Calculated properties

harmonic transition-state theory on RPBE//rev-vdW-DF2 gives Ir(acac)3 + O → Ir(acac)2 + CH3C(O)2CHC(CH3)O, all adsorbed on Ir(100) (acac: acetylacetonate) (remark: the saddle is only one stage's, and another may be higher; DFT didn't follow the whole path) a log10 of the forward rate constant in site⁻¹ s⁻¹ at 200 °C and unit coverages of -5.3, a log10 of the forward rate constant in site⁻¹ s⁻¹ at 300 °C and unit coverages of -2.0, a log10 of the forward rate constant in site⁻¹ s⁻¹ at 400 °C and unit coverages of 0.3 and a log10 of the backward rate constant in site⁻¹ s⁻¹ at 300 °C and unit coverages of -8.5.
harmonic transition-state theory on r²SCAN+rVV10//rev-vdW-DF2 predicts that the reaction SiH3N(CH3)2* → N(CH3)2* + SiH3* on Si-terminated Mo3Si(110) precovered with 16.3 O per nm² (1.35 nm² cell) (remark: the same calculation in rev-vdW-DF2 missed its lab check on clean surfaces' barriers; the surface itself rearranges; the layer rearranges into a lower form than its reference; it may split as it lands; the barrier may be too high, as the path starts above the reactants' lowest state; counts from the reactant's rearranged layer; the top may be too high, as its layer is in a higher form than the reactant's; the search may have missed a lower arrangement of the layer; may include a further rebuilding of the surface; may be too fast, as any rise to the separated fragments isn't counted) has a base-10 logarithm of the forward reaction rate constant in s⁻¹ at 200 °C of -13.4, a base-10 logarithm of the forward reaction rate constant in s⁻¹ at 300 °C of -8.9 and a base-10 logarithm of the forward reaction rate constant in s⁻¹ at 400 °C of -5.6.
harmonic transition-state theory on rev-vdW-DF2 gives *CCHNH → *CCHN + *H on the Co/Si-terminated CoSi2(110) facet (remark: this method missed its lab check on barriers) a base-10 logarithm of the forward reaction rate constant in s⁻¹ at 200 °C of 2.1, a base-10 logarithm of the forward reaction rate constant in s⁻¹ at 300 °C of 4.1, a base-10 logarithm of the forward reaction rate constant in s⁻¹ at 400 °C of 5.5 and a log10 of the backward rate constant in site⁻¹ s⁻¹ at 300 °C and unit coverages of 4.6.
harmonic transition-state theory on rev-vdW-DF2 gives the reaction NiCp(NO)* → Ni(cyclo[CCHCHCHCH])(NO)* + H* on Al/Ni-terminated NiAl(110) precovered with 22.4 Ni per nm² (surface cell area 0.94 nm²) (remark: this method missed its lab check on clean surfaces' barriers; the surface itself rearranges; the layer rearranges into a higher form than its reference, and a lower one may exist; an adsorbed state may be short-lived; may be too fast, as any rise to the separated fragments isn't counted) a base-10 logarithm of the forward reaction rate constant in s⁻¹ at 200 °C of 4.8, a base-10 logarithm of the forward reaction rate constant in s⁻¹ at 300 °C of 6.3 and a base-10 logarithm of the forward reaction rate constant in s⁻¹ at 400 °C of 7.3.